β-trisilicon tetranitride, point defect Ta_Si / HSE06 hybrid DFT (remark: this method missed its lab check) / maximum stable charge state, q_max: 1 e
monoclinic gallia, point defect As_Ga, charge +1, spin 1/2, on the Ga site with 4 O at a mean 1.84 Å, about Cs symmetry, nucleus: Ga with 6 O at 1.91 to 2.10 Å, 3.52 Å from the atom with the most spin, mean of 2 alike / HSE06 hybrid DFT (remark: this charge is never the stable one; the isotropic part lacks core polarization) / ⁶⁹Ga isotropic hyperfine coupling: 25.5 MHz / anisotropic part (A∥ − a_iso)/2 of the ⁶⁹Ga hyperfine interaction: 2.44 MHz
Ti2AlC (P63/mmc), Mg migration by the vacancy mechanism, on Al's site, paired with a vacancy of Al / PBEsol on r2SCAN geometries (remark: the same calculation in r2SCAN missed its lab check) / activation energy of diffusion at a fixed vacancy concentration: 0.82 eV
gaseous TaHCp2I2 / ωB97X-D3(BJ) / permanent electric dipole moment (μ): 8.08 D
reaction HCl* → Cl* + H* on Si-terminated PtSi(011) (axes b < a < c) precovered with 6.3 Cl per nm², 1.58 nm² cell / optB88-vdW//rev-vdW-DF2 (remark: the same calculation in rev-vdW-DF2 missed its lab check on clean surfaces' barriers; the layer rearranges into a higher form than its reference, and a lower one may exist; the surface itself rearranges) / ETS − E(separately adsorbed products): 0.82 eV
diamond-cubic germanium, C_Ge–P_Ge pair, net spin 0 μB at charge +1 and 1 μB at charge 0 / HSE06 hybrid DFT (remark: a lower electronic state was found; the pair isn't bound at some charges; such values missed their lab check) / lattice relaxation energy in charge state +1, starting from the relaxed structure of charge state 0: 0.83 eV
initially clean Ag(100) after adsorption of 0.8 F atoms per nm², removal of one surface atom as Ag(g), 1.33 nm² cell / RPBE//r2SCAN+rVV10 (remark: not checked against measurements; an upper bound) / minimum removal energy over the sites sampled, any ligands coming from the surface: 2.19 eV
diplatinum silicide (I4/mmm, No. 139), in shear on (011) along [11-1], other stresses relaxed / r2SCAN meta-GGA (remark: past the peak, where the crystal may have given way) / change in volume when sheared to 5.7% strain: -0.2 %
ordered In0.25Al0.75P (P-43m, No. 215), point defect Cu_Al, an ordered alloy / HSE06 hybrid DFT (remark: this method missed its lab check) / maximum stable charge state, q_max: 0.00 e / minimum stable charge state: -2 e
gaseous Zr(NHMe)(NMe2)2, name: bis(dimethylamido)(methylamido)zirconium / ωB97M-V//ωB97X-D3(BJ) (remark: not checked against measurements) / ionization energy (adiabatic): 5.23 eV
rhombohedral antimony tritelluride, point defect W_i / DD-RSH-CAM / shortest W–Te bond length, q = 0: 2.48 angstrom
LaF3 (0001) surface, ligand transfer F* + AlH(CH3)2 → H* + AlF(CH3)2, which hands H to a top La atom (originally bonded to 9 F), 1.33 nm² cell / rev-vdW-DF2//r2SCAN+rVV10 (remark: not checked against measurements; other bonds change too) / reaction energy from the separated reactants to the separated products: 0.49 eV / final-state energy before desorption, relative to the separated reactants: -0.97 eV / desorption energy (E_des) of the gas-phase product: 1.47 eV